Calculated properties

## amorphous Ga-Zn-O with Ga:Zn = 1:5, Zn atom (bonded to 4 O at 1.94 to 2.02 Å) (the higher in coupling of 2 such), defect-free, quenched sample 6
r²SCAN with semicore states results
remark: such values missed their lab check; a learned potential made the glass
zinc-67 quadrupolar coupling C_Q: 13.4 MHz